{"formula": "Zn substituting for Al at the Σ3 (112)[1-10] symmetric tilt grain boundary in CsCl-type IrAl", "case": "one solute atom per 0.88 nm²", "xc": "RPBE", "remark": "not checked against measurements", "Rice-Wang embrittlement energy per solute atom, signed negative for embrittlers and positive for cohesion enhancers, solute at its lowest-energy site on either fracture surface [eV]": 0.07}
{"formula": "bcc Mo Σ5 (210)[001] symmetrical tilt grain boundary with As impurity", "case": "one solute atom per 0.89 nm²", "xc": "r²SCAN", "remark": "only its sign was checked against measurements", "Δ(2γ_int) per solute atom in the Rice-Wang model, solute in the as-cleaved position (negative = embrittling) [eV]": -1.67, "change in work of separation per unit area (solute left in its as-cleaved position) [J m⁻²]": -0.30}
{"formula": "Ru_Sc substitutional defect at the Al3Sc(111)/Ti(0001) coincidence-lattice interface", "case": "one solute atom per 0.87 nm², matched at 1:4 surface cells, rotated by 0°, Ti strained by -1.6% and -1.6%", "xc": "r²SCAN", "remark": "this method missed its lab check; an idealized interface, with no sites tried inside the Ti; the conductor would break within itself first", "Δ(2γ_int) per solute atom in the Rice-Wang model, solute on the Al3Sc fracture surface (negative = embrittling) [eV]": 0.29, "change in ideal work of separation per unit area on solute segregation, solute remaining on the Al3Sc surface [J m⁻²]": 0.05}